First-principles data

monoclinic Ge1 Pt2 Si1(010) (P2$_1$/m) (film 7.3 angstroms in thickness) was studied in r2SCAN+rVV10, where its surface formation energy equals 1.66 J m-2. TaGe2 (P6222) was studied in r²SCAN, where its density of states within about 0.4 eV of the Fermi energy equals 0.305 states/eV per atom. Within r2SCAN+rVV10, a 2D form of rhombohedral As1 Ga1 P2 Se6 (R3) (layer count 4) is found to have a calculated energy band gap of 0.74 eV. The (001) surface of K3Cl2Br (Immm) (20.7 Å film) was studied in PBE+D3, where its calculated energy band gap equals 4.21 eV. thortveitite-type indium disilicate was studied in PBEsol, where its calculated widest gap in the density of states around E$_F$ equals 2.846 eV and its calculated highest occupied to lowest unoccupied eigenvalue gap equals 2.846 eV. Within GFN1-xTB (tight binding), a neutral selenium vacancy (VSe) (site 1 of 3) in trigonal Mo1 Nb1 S1 Se3 (P3m1) (simulation box of 24 atoms) is found to have a density of states within about 0.4 eV of the Fermi energy of 0.475 states/eV per atom. Within r2SCAN+rVV10, the (010) surface of WPSb (Cmc21) (6.0 Å film) (remark: doubtful: it includes the strain energy of another functional's geometry) is found to have a surface formation energy of 1.12 J m-2. Within optB88-vdW, anti-NiAs-type niobium nitride(10$\bar{1}$0) (film 10.3 angstroms in thickness) (remark: doubtful: it includes the strain energy of another functional's geometry) is found to have a surface formation energy of 2.57 J m-2. A neutral Co vacancy in IrCoNiAl3 (P4mm) (24-atom cell, from the pure elements) was studied in PBEsol, where its ΔE$_f$ equals 1.14 eV. Within PBE+D3(BJ), the (11-20) surface of MgSnN2 (R3m) (6.8 Å film) is found to have a valence band maximum below the vacuum level of 5.05 eV. A film, in (100) orientation, of Ba2 O6 Pb1 Sn1 (slab thickness of about 9 Å) was studied in PBEsol, where its E$_{vac}$ − E$_{CBM}$ equals 5.44 eV. Within PET-MAD-S 1.6 (machine-learned potential), the (0001) surface of Lu (P63/mmc) (10.7 Å film) is found to have a surface formation energy of 1.24 J m-2. Within r²SCAN, a film, in (11$\bar{2}$0) orientation, of Al1 Bi1 Ga1 Sb1 (thickness ≈ 9 Å, indices referred to the ordered cell) is found to have an E$_{vac}$ − E$_{CBM}$ of 3.84 eV. Within LDA, cubic C1 Ca6 O2 Si1 (Fm$\bar{3}$m) is found to have a maximum zone-centre phonon frequency ω$_{max}$ of the modelled cell of 449.9 cm-1. antifluorite magnesium stannide(111) (Fm$\bar{3}$m) (film 15.6 angstroms in thickness) was studied in r²SCAN, where its valence band maximum below the vacuum level equals 3.40 eV. Within PBEsol+D3(BJ), trigonal Ge3 Sn1(11$\bar{2}$0) (P3m1) (H-terminated 8.3 Å slab) is found to have a valence band maximum below the vacuum level of 4.60 eV. Within PBEsol, an indium substitutional on cadmium (InCd) in cubic Cd1 Li2 Pb1 (Fm$\bar{3}$m) (site fraction 1/8) is found to have an a of 6.738 Å, an average distance from the dopant site to its 8 nearest neighbors of 2.936 Å and a relative change in volume per atom of 0.614 %. Within r²SCAN, a neutral aluminum vacancy (VAl) (site 2 of 2) in trigonal Al2 Ga4 N5 P1 (P3m1) (36-atom host supercell, chemical potentials taken from the elemental phases) (remark: doubtful: it includes the strain energy of another functional's geometry) is found to have a ΔE$_f$ of 6.99 eV. Within HSE03, SnGe3Si2N8 (Pm) is found to have a calculated widest gap in the density of states around E$_F$ of 3.450 eV and a calculated highest occupied to lowest unoccupied eigenvalue gap of 3.450 eV. Within PBEsol, the (110) surface of SrZn2N2 (P2/m) (7.6 Å film) is found to have an average distance from each atom to its closest neighbor of 2.041 Å, a film thickness (nucleus to nucleus) of 5.197 Å and a minimum atomic pair distance r$_{min}$ of 1.880 Å. Within LDA, oP10-iron tetraboride(010) (film 10.5 angstroms in thickness) is found to have a density of states within about 0.2 eV of the Fermi energy of 0.312 states/eV per atom. Within MACE-MPA-0+D3(BJ) (machine-learned potential), a neutral sodium vacancy (VNa) (site 1 of 2) in cubic Na2 Te4 Zn3 (P$\bar{4}$3m) (36-atom host supercell, chemical potentials taken from the elemental phases) is found to have a ΔE$_f$ of 1.10 eV. Within optB88-vdW, the (010) surface of MgZn2S3 (Cm) (17.2 Å film) is found to have a calculated minimum vertical band gap of 2.530 eV. Within PET-MAD-S 1.6 (machine-learned potential), trigonal C1 Ge1 Si2(11$\bar{2}$0) (P3m1) (film 5.2 angstroms in thickness) is found to have a surface formation energy of 0.71 J m-2.